Simulation summary

Formula; Case; Method; Remark; Result
sigma-5 (210)[001] symmetric tilt grain boundary in fcc Rh with Cr impurity; solute coverage of one atom per 0.81 nm²; DFT-r2SCAN; this method missed its lab check; solute binding energy at the most stable site relative to a substitutional site in bulk Rh, negative if bound -0.09 eV
interfacial Pd in the Rh(111)/Al2O3(0001) coincidence interface (alpha polymorph of Al2O3, Al-terminated); A = 0.75 nm² per solute, coincidence lattice of 3:1 surface meshes, azimuthal rotation 30°, Al2O3 strained by -2.2% and -2.2%; RPBE; "not checked against measurements; an idealized interface, with no sites tried inside the Al2O3; the cell's two interfaces act on each other across the thin layer"; solute binding energy at the most stable site relative to a substitutional site in bulk Rh, negative if bound -0.22 eV
Cu impurity at a coherent Rh(111)–Ru(0001) interface; area per solute 0.75 nm², surface cell ratio 1:1, relative rotation 0°, residual Ru strain -0.6% / -0.6%; DFT-PBEsol; "not checked against measurements; an idealized interface, with no sites tried inside the Ru"; solute binding energy at the most stable site relative to a substitutional site in bulk Rh, negative if bound -0.07 eV
Zn at the coincidence interface of Rh(111) with TiN(001); substituting on the most open Rh site, one solute atom per 1.00 nm², matched at 16:11 surface cells, rotated by 4.3°, TiN strained by 2.4% and -0.8%; DFT-r2SCAN; "not checked against measurements; an idealized interface, with no sites tried inside the TiN"; solute binding energy relative to a substitutional site in bulk Rh, negative if bound -0.12 eV
niobium at the coincidence-lattice interface of rhodium (111) with the oxygen-terminated (0001) face of α-quartz SiO2; A = 0.81 nm² per solute, coincidence lattice of 13:4 surface meshes, azimuthal rotation 13.9°, SiO2 strained by -1.5% and -1.5%; DFT-PBEsol; "not checked against measurements; an idealized interface, with no sites tried inside the SiO2; may depend strongly on the coverage"; solute binding energy at the most stable site relative to a substitutional site in bulk Rh, negative if bound -2.22 eV
cobalt at the coincidence-lattice interface between the (111) face of Rh and the (0001) face of Ti; area per solute 1.00 nm², surface cell ratio 16:13, relative rotation 13.9°, residual Ti strain 1.6% / 1.6%; DFT-r2SCAN; "not checked against measurements; an idealized interface, with no sites tried inside the Ti; a lower structure may exist"; solute binding energy at the most stable site relative to a substitutional site in bulk Rh, negative if bound -0.03 eV